Simulation summary

Q: What does DFT-PBE give for FeCoSi4 in R-3m?
A: The D(E) averaged from about 0.2 eV below to about 0.2 eV above EF is 0.588 states/eV per atom.

Q: What does PW91 give for rutile VO2 in P42/mnm (-2% uniaxial strain along [001])?
A: The D(E) averaged from about 0.2 eV below to about 0.2 eV above EF is 0.500 states/eV per atom, the electron spin polarization in an energy window around EF is 79.18 % and the maximum local spin moment is 0.884 μ_B.

Q: What does DFT (r2SCAN) give for TiMoCoAl5 in P4/mmm?
A: The D(E) averaged from about 0.2 eV below to about 0.2 eV above EF is 0.618 states/eV per atom.

Task: estimate the RPBE result for Ti2NP in R-3m.
Answer: D(E) averaged from about 0.2 eV below to about 0.2 eV above EF 0.409 states/eV per atom and average vF 2.778 10⁵ m/s

Task: estimate the DFT-PBE result for Cu3PBi in Pmm2.
Answer: D(E) averaged from about 0.2 eV below to about 0.2 eV above EF 0.372 states/eV per atom

Task: estimate the DFT-PBE result for ordered Sn0.5Ge0.5 in R-3m (biaxially strained by +3% in the (0001) plane).
Answer: D(E) averaged from about 0.2 eV below to about 0.2 eV above EF 0.189 states/eV per atom and average vF 4.796 10⁵ m/s

Task: estimate the rev-vdW-DF2 result for Sb2Se2Te in R3m (in the unit cell of Ga2Se2Te).
Answer: D(E) averaged from about 0.2 eV below to about 0.2 eV above EF 0.212 states/eV per atom

Q: What does SCAN give for ordered Hf0.5Ti0.5Ge in R-3m?
A: The D(E) averaged from about 0.2 eV below to about 0.2 eV above EF is 0.232 states/eV per atom and the average vF is 4.318 10⁵ m/s.

Q: What does DFT-PBE give for Ni3CuIn2 in P-6m2 (at 12 GPa)?
A: The D(E) averaged from about 0.2 eV below to about 0.2 eV above EF is 0.483 states/eV per atom.

Q: What does DFT (r2SCAN) give for PtPdNi2 in C2/m?
A: The D(E) averaged from about 0.2 eV below to about 0.2 eV above EF is 0.664 states/eV per atom, the average vF is 4.512 10⁵ m/s, the electron spin polarization in an energy window around EF is -51.83 % and the maximum local spin moment is 0.943 μ_B.

Q: What does SCAN give for TaNbC2 in P4/mmm?
A: The D(E) averaged from about 0.2 eV below to about 0.2 eV above EF is 0.317 states/eV per atom and the average vF is 9.032 10⁵ m/s.

Task: estimate the DFT-PBEsol result for a nanosheet of iron selenide (FeSe) (in-plane strain: +0.8%, biaxial) (remark: doubtful).
Answer: D(E) averaged from about 0.2 eV below to about 0.2 eV above EF 0.668 states/eV per atom, ΔE vs. the undeformed cell 0.724 meV per atom and avg. in-plane σ2D (tension > 0) 0.682 N/m

Task: estimate the vdW-DF-cx result for HfWSe2Te2 in P3m1.
Answer: D(E) averaged from about 0.2 eV below to about 0.2 eV above EF 0.300 states/eV per atom

Task: estimate the WC result for PtOS in P4/nmm.
Answer: D(E) averaged from about 0.2 eV below to about 0.2 eV above EF 0.512 states/eV per atom

Task: estimate the WC result for Mg2ZnPd in Fm-3m.
Answer: D(E) averaged from about 0.2 eV below to about 0.2 eV above EF 0.300 states/eV per atom and average vF 11.18 10⁵ m/s

Task: estimate the DFT-PBEsol result for Ti6InAlC2 in P4/mmm (+4.5% shear strain between [001] and [100]).
Answer: D(E) averaged from about 0.2 eV below to about 0.2 eV above EF 0.640 states/eV per atom, ΔE vs. the undeformed cell 8.233 meV per atom and stress in shear 4.047 GPa